surface obtained by adding 18.9 Cl atoms per nm² to bare Al(100), recoil ejection of AlCl2 from the surface, one run with AlCl2 recoiling as a unit at an initial 2.353 eV along the outward normal, bound to the surface by 2 Al–Cl bonds, its Al starting 1.30 Å below the uppermost atom, 1.27 nm² supercell at 0 K | r²SCAN molecular dynamics (remark: may be off, as the trajectory didn't conserve energy well) | potential energy change ΔV at 845.45 fs along the trajectory 0.56 eV | potential energy change ΔV at 977.91 fs along the trajectory 0.60 eV
Tl-substituted InP (F-43m, 3.12% Tl occupancy on the In site, 6.1×10²⁰ cm⁻³), regular array of uncharged dopant atoms, r2SCAN+rVV10-optimized cell of the undoped host, spin-orbit effects omitted | HSE06 on r²SCAN geometries (remark: this method missed its lab check) | computed shift in bandgap energy from the undoped to the doped crystal (host-like band edges) -0.059 eV
outward diffusion of Cl at the Ni-terminated δ-Ni2Si(100) surface, axes b < a < c, 1.9 Cl atoms/nm², from its most stable site 2.15 to 4.3 Å deep to that on the surface | r²SCAN+rVV10 on rescaled rev-vdW-DF2 geometries (remark: not checked against measurements; a whole plane shifted sideways, so it may depend on the slab's size; metastable, as a structure with a displaced host atom lies over 1 eV lower; the saddle leads to a state with a displaced host atom; not the effective barrier, as the route passes a lower minimum that would trap the atom) | saddle-point energy relative to the initial site, ZPE not included 0.00 eV
Ge(111) with a single hydrogen atom chemisorbed on each first-layer germanium atom, etch step (*Ge)SiBr3 + H2O(g) → *GeH + SiBr3(OH)(g) (H2O breaking the last Si-Ge back bond), periodic slab with a lateral area of 1.25 nm² | RPBE//r²SCAN+rVV10 (remark: not checked against measurements) | adsorption energy E_ads before reaction (negative = exothermic) 0.07 eV | relative energy of the separated products (separated reactants = 0) -0.86 eV | ΔE (separated reactants → adsorbed products) -0.71 eV | E_des of the gaseous product -0.15 eV